Cu-segregated Ir(111)/TiN(001) coincidence interface, substituting for Ir 1.0 Å from the interface plane, one solute atom per 1.02 nm², matched at 16:11 surface cells, rotated by 4.3°, TiN strained by 3.6% and 0.3% / DFT-r2SCAN (remark: not checked against measurements; an idealized interface, with no sites tried inside the TiN) / E_seg vs. substitutional solute in bulk Ir (E_seg < 0: segregation favored) -0.29 eV
Ge at the Σ5 (210)[001] symmetric tilt grain boundary in fcc Ir, most stable interstitial site, one solute atom per 0.83 nm² / DFT-r2SCAN (remark: this method missed its lab check) / E_seg vs. substitutional solute in bulk Ir (E_seg < 0: segregation favored) -0.14 eV